Computed values

compound, symmetry, system, functional, remark, result
aluminum, "Fm3̄m, No. 225", "randomly distributed substitutional Ti on Al sites, 12.0 per 100 lattice sites", GGA-PBEsol, -, "RMS atomic displacement from lattice sites 0.07 angstrom; maximum principal strain of any cell against the equal-volume ideal crystal, uncertainty up to 2 percentage points 0.7 %"
oxygen vacancy near the HfO₂/GaAs(110) interface, -, "0.0 Å into the GaAs from interface 1, the upper (110) face of GaAs against HfO2, at a site bonded to 1 Ga + 1 Hf, Fermi level at the VBM of GaAs, against O2 molecules", HSE, one site in one model; not checked against measurements, defect formation energy in charge state +2 4.07 eV; defect formation energy in charge state +1 4.11 eV; defect formation energy in charge state 0 3.98 eV; defect formation energy in charge state -1 5.22 eV; defect formation energy in charge state -2 6.45 eV
gas-phase ligand exchange between MoF₆ and Ga(CH₃)₃ to form Mo(CH₃)F₅ and Ga(CH₃)₂F, -, -, PBE0-D3(BJ)//ωB97X-D3(BJ) (ωB97X-V for some structures), not checked against measurements, singlet TS enthalpy relative to isolated reactants (T = 298 K) 31.3 kJ mol⁻¹
YAG (YAG), "Ia3̄d, No. 230", Ir_Y center, DD-RSH-CAM, "spin-orbit coupling matters here, and is left out; less sure for a partly filled d or f shell; a charge may not be stable; the carriers may be the host's own; the host's gap may be too wide", (+3/+4) transition level above the valence band 0.23 eV; (+3/+4) transition level below the conduction band 7.85 eV
gas-phase ligand exchange via proton transfer PtF₆ + CH₃C(O)OH → Pt(CH₃C(O)O)F₅ + HF, -, -, PW6B95-D3(BJ)//ωB97X-D3(BJ), the same calculation in ωB97M-V missed its lab check on transition metals' reaction enthalpies; strong spin-orbit coupling is left out, reaction enthalpy ΔHr (298 K) -99.4 kJ mol⁻¹
Co(Me-amd)2 adsorbed on Co/Si-terminated CoSi2(110), -, "Me-amd: N,N'-dimethylacetamidinate", detailed balance with unit sticking on rev-vdW-DF2, this method missed its lab check on binding energies, log10 of the desorption rate constant in s⁻¹ at 200 °C -11.8; log10 of the desorption rate constant in s⁻¹ at 300 °C -5.4; log10 of the desorption rate constant in s⁻¹ at 400 °C -1.0
"bare tetragonal SrTiO3(001), TiO2-ended", -, "ordered monolayer of the thiol C12H26S (R-SH → RS* + H*, R = dodecyl, H* on a surface anion), 3.3 molecules per nm², 1 per cell", rev-vdW-DF2, -, "number of gauche torsions along the tails, Ng 0 per cell; mean number of surface anchoring bonds 1 per molecule; bond distance between the adsorbate S and the surface Ti 2.35 angstrom"
one rhodium atom incorporated substitutionally on the tantalum sublattice 3.3 Å beneath the epsilon-TaN(101̄1) surface terminated by nitrogen, -, -, rev-vdW-DF2, this method missed its lab check on pure metals, reaction energy ΔE for host + Rh(s) → Rh-substituted host + Ta(s) 3.11 eV
α-quartz SiO₂(0001) at a coverage of 9.7 F nm⁻², -, "etch step (*O)2SiF2 + HF(g) + NH3(g) → (*O)SiF3 + *OH + NH3(g) (HF breaking the Si-O back bond, with NH3 as the proton's relay), 1.44 nm² cell", RPBE//r2SCAN+rVV10, r2SCAN+rVV10 missed its lab check on barriers; a barrierless path may exist; a higher saddle may lie on the way; the saddle covers only a later part of the step, barrier height above the first point on the reaction path 0.11 eV; transition-state energy relative to the separated reactants 0.25 eV
4H-silicon carbide, -, "nearest-neighbor F_C–Ge_Si pair, 4H polytype, charge -1, on the C site with 4 Si at 1.88 to 1.90 Å and the Si site with 4 C at 1.88 to 1.89 Å", r²SCAN, -, "mean Bader charge on 2 C atoms at 3.0 Å from the defect centre -2.79 e; net atomic charge from Bader analysis for one Si atom 3.3 Å from the center of the defect 2.78 e; mean Bader charge on 2 Si atoms at 3.5 Å from the defect centre 2.78 e; Bader charge of one C atom 3.5 Å from the defect center (lower value of the 2 types at that distance) -2.82 e; Bader charge on a single C atom at 3.5 Å from the defect centre, the higher of 2 distinct values there -2.71 e; net atomic charge from Bader analysis for one Si atom 3.6 Å from the center of the defect 2.79 e"
a-Ga-Zn-O (cation ratio Ga:Zn = 2:1), -, "H atom (neighbours Ga at 1.55 Å (which has 3 O); nearest O at 2.37 and 2.57 Å) at interstitial H (charge -1; as H on metal; nearest metals Ga at 1.5 Å, Ga at 2.5 Å, Ga at 2.8 Å, Ga at 3.0 Å and Ga at 3.1 Å)", r²SCAN, "such values missed their lab check, which had only other elements; a learned potential made the glass; usually not the lowest form at this charge", ²H C_Q 0.081 MHz; quadrupolar asymmetry parameter ηQ 0.04
ruthenium, "P6₃/mmc, No. 194", "randomly distributed substitutional Cu on Ru sites, 12.0 per 100 lattice sites", r2SCAN on PBEsol geometries, -, "electronic density of states at the Fermi energy, N(EF) 0.83 states/(eV atom)"
Nb_2 on β-Si₃N₄(101̄0) (4.5 NH₂ nm⁻² and 4.5 NH nm⁻²), -, unreacted with the surface, rev-vdW-DF2, the same calculation in r2SCAN+rVV10 missed its lab check; may include a change of the surface itself; rests on an intact structure that is metastable against reacting with the surface; the flat form isn't level, energy of the non-flat (heaped or upright) geometry referenced to the flat-lying geometry -0.14 eV
pristine rutile SnO₂(110) surface, -, "band of the Sn-Cl stretch of Cl bonded to Sn (one mode per cell) at the reacting site after the step HfCl4 → HfCl3* + Cl*, 1.3 nm² cell", rev-vdW-DF2, the product may have lower forms, average bond length for the stretching mode 2.372 angstrom
N vacancy with added H and F near the interface of Al2O3 on GaN(0001), -, "1.5 Å into the GaN from interface 1, the Ga face, (0001), of GaN against Al2O3", HSE, one site in one model; its depth differs with its charge; this method missed its lab check, "Fermi contact coupling of 69Ga at the atom carrying the most spin, charge state +2 740.8 MHz"
"fluorinated w-ZnO(101̄0), 11.9 F nm⁻²", -, "surface O atom (bonded to 3 Zn; 2.7 Å below the adsorbate-free surface's top heavy atom) beside intact adsorbed hexafluoroacetylacetone (enol), coverage 0.75 per nm²", HSE06 ΔSCF on r2SCAN+rVV10 geometries, "its lab check passed, but had no case like this; the surface is metastable, as it has a lower form; at best metastable, as a reacted form is lower; a bond of the surface opens", "EB(O 1s) (adsorbate-free surface E_vac = 0, calibrated to one experimental line) 536.58 eV; oxygen 1s core-electron binding energy shift (ΔCEBE) from the same level in the substrate -0.66 eV"
cluster of 5 Nb atoms on the bare GaN(101̄0) surface, -, "lowest form found, unreacted with the surface", rev-vdW-DF2, "the same calculation in r2SCAN+rVV10 missed its lab check; the intact adatom is only metastable; a larger cell may hold a lower, longer shape", cluster binding energy per atom vs. separated adatoms on the surface (positive = bound) 0.44 eV; dissociation energy for loss of one atom as an isolated adatom 0.68 eV
"Al-doped, O-deficient tetragonal ZrO₂ (P42/nmc) with Al on 12.5% of cation sites and compensating vacancies on 3.12% of O sites", -, "clamped to the polar phase's (001) plane at -2% biaxial strain, in its own lowest orientation, one quasi-random Zr28Al4O62 cell", r2SCAN+rVV10, "this method missed its lab check; the polar phase is strongly distorted; the tetragonal cell is distorted, and is tetragonal only on average", ΔE relative to the polar Pca2_1 film -33.9 meV per formula unit
the reaction cyclo[CH2CH2CH2CHCH]* → cyclo[CH2CH2CHCHCH]* + H* on Si/Ti-terminated C54-TiSi2(131) (axes a < b < c), -, -, rev-vdW-DF2, not checked against measurements, reaction energy for separately adsorbed reactants and products 0.27 eV
reaction SiH₃Cl* → SiH₃* + Cl* on Ni-terminated δ-Ni₂Si(100) (axes b < a < c) precovered with 2.9 CH₂CHCH₂ per nm², -, 1.05 nm² cell, harmonic transition-state theory on r2SCAN+rVV10//rev-vdW-DF2, "the same calculation in rev-vdW-DF2 missed its lab check on clean surfaces' barriers; the layer rearranges into a higher form than its reference, and a lower one may exist; the barrier may be too high, as the path starts above the reactants' lowest state; the barrier may be too low, as DFT didn't follow the whole path", "decadic logarithm of the forward rate coefficient in s⁻¹ at 200 °C 3.6; decadic logarithm of the forward rate coefficient in s⁻¹ at 300 °C 5.1; decadic logarithm of the forward rate coefficient in s⁻¹ at 400 °C 6.2; log10 of the reverse rate constant in s⁻¹ at 300 °C, per site at unit coverages 0.8"
C, Fd-3m, "O on C's site, net spin 1 μB at charge -1 and 0 μB at charge -2", r²SCAN, one charge would lose its carrier to a band, configuration-coordinate difference ΔQ between the q = -1 and q = -2 equilibrium geometries 0.32 amu^½ Å; maximum ionic displacement between the -1 and -2 charge states 0.06 angstrom
TaSi2, P6222, "B trapped at a vacancy of Ta, B next to 4 Si", r²SCAN, -, "ħω_min of the three B normal modes (frozen host) 66 meV; B vibrational energy ħω (middle of three modes, frozen host lattice) 79 meV; highest of the three localised-mode energies of boron (frozen host) 86 meV"
amorphous In-Ga-Zn oxide (In:Ga:Zn = 1:3:6), -, "O atom (bonded to 2 Ga and 1 Zn; 3.41 Å from the defect) at an O vacancy (charge 0; the missing O was bonded to 1 Ga and 3 Zn; nearest metals Zn at 1.4 Å, Ga at 1.6 Å, Zn at 2.4 Å, Zn at 2.6 Å and Zn at 3.3 Å)", LAK on r2SCAN geometries, such values missed their lab check; a learned potential made the glass; includes a lasting rearrangement of the glass, ¹⁷O quadrupole coupling constant (C_Q) 5.19 MHz
baddeleyite (zirconia), -, "nearest-neighbor C_O–Sr_Zr pair, charge +2, at a 3-fold site of O, C1 symmetry, local vibrational mode: the 3rd highest of 3", RPBE at r2SCAN's lattice, "its lab check passed, but had no case like this; the structure may be metastable in r2SCAN", harmonic vibrational frequency 833 1/cm
adsorbate-free Mo(110), -, "band of the in-plane vibration of H bonded to three Mo (the higher in wavenumber of 2 such; one mode per cell) at the reacting site before the step NMe2* + H* → HNMe2 (earlier: HNMe2 dissociates at a bond to H), 1.1 nm² cell", r2SCAN+rVV10, such values missed their lab check in r2SCAN+rVV10, harmonic frequency 821 1/cm; harmonic wavenumber ν̃ of the deuterated analogue (D instead of H) 582 1/cm
a shorted capacitor of polar (Pca21) HfO2 (001) between W(110) electrodes, -, "8 cation planes thick, bcc W strained to fit the film, abrupt single-domain model, polarization counted from cubic fluorite, with 1/2 O added and 1/2 H added for each outermost cation at its top interface, polarized away from the top interface", r2SCAN+rVV10, not checked against measurements, "out-of-plane zero-field polarization of the structure at the film center, relative to cubic fluorite 56.9 μC/cm2; dielectric displacement at the film centre 57.6 μC/cm2; out-of-plane lattice strain in the center of the film relative to bulk under the same in-plane strain -0.2 %; bulk-averaged out-of-plane polar cation–anion offset Δz_bulk 0.29 angstrom"
Al(CH₃CH(CH₂)CH₃)F* decomposition to AlF* and CH₃CH(CH₂)CH₃* on the Al termination of NiAl(100), -, -, r2SCAN+rVV10//rev-vdW-DF2, "the same calculation in rev-vdW-DF2 missed its lab check; the saddle has no imaginary mode on a rigid slab; the barrier may be too low, as DFT didn't follow the whole path", "ETS − EIS, with the adsorbed reactant as initial state 0.44 eV"
a-In-Ga-O (cation ratio In:Ga = 1:5), -, "O atom (neighbours Ga at 1.91 Å (which has 5 O), In at 2.12 Å (6 O), In at 2.13 Å (5 O); 2.78 Å from the defect) at an O vacancy (charge 0; the missing O was bonded to 1 In and 2 Ga; nearest metals In at 1.5 Å, Ga at 1.8 Å, Ga at 2.5 Å, Ga at 3.4 Å and Ga at 3.7 Å), 1 eV broadening, energy scale calibrated to ZnO's measured peak", r2SCAN with a full core hole, not checked against measurements; a learned potential made the glass, O K-edge absorption cross section at the 1st of 4 peaks 1.15 Mb; absolute height of the 2nd of 4 peaks in the oxygen K-edge absorption spectrum 0.81 Mb; O K-edge NEXAFS cross section at the 3rd of 4 maxima 0.66 Mb; oxygen K-edge X-ray absorption cross section at peak 4 of 4 0.55 Mb
SiH₂I* on Si-terminated tetragonal WSi₂(112) with Br* preadsorbed at 6.4 nm⁻², -, 1.24 nm² cell, rev-vdW-DF2, "the surface itself rearranges; the layer rearranges into a higher form than its reference, and a lower one may exist; the layer has a lower arrangement that the search missed", nearest-neighbour distance from adsorbate Si to surface Si 2.38 angstrom; longest Si–H bond in the adsorbed species 1.50 angstrom; length of the Si–I bond in the adsorbed state 2.50 angstrom
reaction AlH3(N(CH3)3)* → AlH3* + N(CH3)3* on Al/Cu-terminated θ-CuAl2(101), -, -, harmonic transition-state theory on optB88-vdW//rev-vdW-DF2, "the same calculation in rev-vdW-DF2 missed its lab check on barriers; the barrier may be far too high, as the path may not begin at the reactant's lowest pose; it probably has a faster way to split", "log10 of the reverse rate constant in s⁻¹ at 300 °C, per site at unit coverages 7.6; log10 of the fraction of gas-phase collisions with the surface that lead to reaction at 300 °C -0.1"
near-interface Al_Ga in an a-Al₂O₃/a-InGa₃Zn₂O₈ stack, -, "2.1 Å into the amorphous InGa3Zn2O8 from interface 1, at a site bonded to 4 O, Fermi level at the VBM of amorphous InGa3Zn2O8, against fcc Al and α-Ga", HISS, one site in one model; a hybrid's energy for a metal is a doubtful reference; not checked against measurements, defect formation energy in charge state 0 -2.87 eV
5-fold site on the GaF₃(011̄2) surface, -, "reaction Ga* + 3 F* + 3 H(Me2amd)(g) → Ga vacancy + Ga(Me2amd)3(g) + 3 HF(g) (Me2amd = N,N'-dimethylacetamidinate) at a top Ga atom (originally bonded to 5 F), 2.01 nm² cell", RPBE//r2SCAN+rVV10, r2SCAN+rVV10 missed its lab check on which materials etch, ΔE_rxn per atom removed (overall reaction) 3.10 eV